Simulation summary

SrZnO2 (Pnma), (001) surface, ending in O over SrZn / r²SCAN / offset of occupied surface levels above the VB edge: 0.31 eV / isotropic surface stress f (tensile positive): -1.3 N/m
β-bismuth trifluoride(010) surface, F termination above BiF / r²SCAN / offset of occupied surface levels above the VB edge: 0.26 eV / onset of empty surface states below the bulk CB edge: 0.21 eV / isotropic surface stress f (tensile positive): 1.0 N/m